Computed values

Q: What does r²SCAN give for tetragonal Cu3YBa2O6 (P4/mmm, #123)?
A: The number of electrons in occupied 5p states per Ba atom is 5.9, the barycentre of the filled part of the Ba 5p band referenced to the valence band edge Ev is -11.85 eV, the number of electrons in occupied 4d states per Y atom is 1.2, the barycentre of the filled part of the Y 4d band referenced to the valence band edge Ev is -4.14 eV, the number of electrons in occupied 3d states per Cu atom is 9.3 and the barycentre of the filled part of the Cu 3d band referenced to the valence band edge Ev is -2.56 eV.